Computed values

Q: What does r2SCAN on r2SCAN+rVV10 geometries give for an Al atom (bonded to 2 H and N, and to O of the surface) of intact adsorbed AlH3(NMe3) on Ru(0001) with one hcp-bound O atom per four top-layer Ru atoms (2×2 periodicity) (coverage 0.99 per nm²) (remark: at best metastable, as a reacted form is lower)?
A: The Bader charge of Al (ground state) is 2.28 e, the Bader charge of Al (with the core hole, counting its charge) is 2.19 e and the adsorbate's gain of Bader electrons with the core hole (which overstates the charge transfer) is 0.62.

Task: estimate the DFT (r2SCAN) result for the complex formed by aluminum at the gallium position and hydrogen at an interstitial site in InGaZnO$_4$ (space group P2/m, monoclinic) (Ga and Zn ordered in rows, charge +1, atom: Al with 5 O at 1.80 to 2.02 Å, part of the defect).
Answer: Bader charge of Al (ground state) 2.50 e

Task: estimate the DFT (r2SCAN) result for a native aluminum interstitial in wurtzite AlN (space group P6$_3$mc, hexagonal) (charge -1, atom: Al with 1 N at 1.80 Å and 5 Al at 2.18 to 2.59 Å, part of the defect).
Answer: Bader charge of Al (ground state) -0.24 e and change in the Bader charge of Al (from the perfect crystal) -2.64 e

Task: estimate the DFT (r2SCAN) result for an extra Al atom in amorphous TeO2 (charge +1, mean over cells' lowest sites) (remark: a learned potential made the glass).
Answer: Bader charge of Al 2.58 e and net spin moment 0 μB

Task: estimate the r2SCAN on r2SCAN+rVV10 geometries result for an Al atom (bonded to C and 2 Cl, and to O of the surface) of intact adsorbed AlMeCl2 on α-cristobalite SiO$_2$(101) with 4.9 Q³ silanols/nm² (coverage 0.61 per nm²).
Answer: Bader charge of Al (ground state) 2.36 e, Bader charge of Al (with the core hole, counting its charge) 2.54 e and adsorbate's gain of Bader electrons with the core hole (which overstates the charge transfer) 0.13

Task: estimate the r2SCAN on r2SCAN+rVV10 geometries result for a surface Al atom (bonded to 3 O, and to O of the adsorbate; 0.3 Å above the adsorbate-free surface's top heavy atom) beside intact adsorbed acetylacetone (enol) on bare α-Al2O3(0001) (coverage 0.73 per nm²) (remark: at best metastable, as a reacted form is lower).
Answer: Bader charge of Al (ground state) 2.48 e and Bader charge of Al (with the core hole, counting its charge) 2.96 e

Q: What does r2SCAN on r2SCAN+rVV10 geometries give for an Al atom (in C2H6Al; bonded to 2 C, and to Si of the surface) of reacted AlHMe2 (inserted into a surface Si-Si bond) on Si(100)-(2×1), with one H on each dimer atom (coverage 0.85 per nm²) (remark: other products may be lower)?
A: The Bader charge of Al (ground state) is 2.14 e, the Bader charge of Al (with the core hole, counting its charge) is 1.52 e and the adsorbate's gain of Bader electrons with the core hole (which overstates the charge transfer) is 1.09.

Task: estimate the DFT (r2SCAN) result for an extra aluminum atom in fluorosilicate glass (SiOF) with F content of 7% (charge +1, mean over cells) (remark: the glass is a bond-switching model).
Answer: Bader charge of Al (at the start of migration) 2.54 e, net spin moment (at the start of migration) 0 μB, distance from Al to its nearest atom (at the start of migration) 1.67 Å and strain energy of the glass (at the start of migration) 9.84 eV

Q: What does r2SCAN on r2SCAN+rVV10 geometries give for a surface Al atom (bonded to 6 Ru and 3 Al, and to Co of the adsorbate; level with the adsorbate-free surface's top heavy atom) beside intact adsorbed CoCp(CO)2 on bare RuAl(110) (coverage 1.00 per nm²)?
A: The Bader charge of Al (ground state) is 1.81 e and the Bader charge of Al (with the core hole, counting its charge) is 0.36 e.

Q: What does r2SCAN+rVV10 give for one Al atom on free-standing pristine monolayer WSe$_2$ in the 1H phase, under 6% biaxial tension (where it lands)?
A: The Bader charge of Al is 0.87 e, the shortest Al-Se distance is 2.72 Å and the shortest Al-W distance is 3.32 Å.

Task: estimate the r2SCAN on r2SCAN+rVV10 geometries result for a surface Al atom (bonded to 6 Ni and 4 Al, and to Ni of the adsorbate; level with the adsorbate-free surface's top heavy atom) beside reacted Ni(CO)4 (split into C3NiO3 (on Al and Ni) and CO (on Ni)) on bare NiAl(110) surface (coverage 1.08 per nm²) (remark: other products may be lower).
Answer: Bader charge of Al (ground state) 1.58 e and Bader charge of Al (with the core hole, counting its charge) -0.05 e

Task: estimate the DFT (r2SCAN) result for aluminum diffusion via vacancies in Rh (space group Fm$\bar{3}$m, cubic) (on Rh's site, paired with a vacancy of Rh).
Answer: Bader charge of Al (in the lowest state) 2.06 e, magnetic moment of Al (in the lowest state) 0.0 μB, relaxation volume (in the lowest state) -4.8 Å³ and shortest Al-Rh distance (in the lowest state) 2.64 Å

Task: estimate the r2SCAN on r2SCAN+rVV10 geometries result for an Al atom (in CH3AlCl; bonded to C and Cl, and to Ni and Si of the surface) of reacted AlMe2Cl (split into CH3AlCl (on Ni and Si) and CH3 (on Si)) on clean (010) face of orthorhombic NiSi (Pnma, shortest axis b) (coverage 0.89 per nm²) (remark: the thin slab distorts; the surface is metastable, as it has a lower form; other products may be lower).
Answer: Bader charge of Al (ground state) 2.11 e, Bader charge of Al (with the core hole, counting its charge) 1.24 e and adsorbate's gain of Bader electrons with the core hole (which overstates the charge transfer) 1.61

Q: What does r2SCAN+rVV10 give for a single Al adatom on suspended graphene with one C vacancy, biaxially stretched by 4% (where it lands)?
A: The Bader charge of Al is 2.34 e, the Hirshfeld moment of Al is 0.10 μB, the net spin moment is 1 μB and the shortest Al-C distance is 1.81 Å.

Task: estimate the r2SCAN+rVV10 result for one Al atom on free-standing monolayer 1H-MoS2 with one S vacancy in the upper face, at 4% biaxial tension (where it lands from below).
Answer: Bader charge of Al 1.01 e, Hirshfeld moment of Al 0.01 μB, net spin moment 1 μB, shortest Al-S distance 2.54 Å and shortest Al-Mo distance 3.16 Å

Q: What does DFT (r2SCAN) give for an extra Al atom in amorphous SiO2 (charge +2, mean over cells' lowest sites) (remark: a learned potential made the glass; charge or spin leaves the guest in some cells)?
A: The Bader charge of Al is 2.42 e and the net spin moment is 1 μB.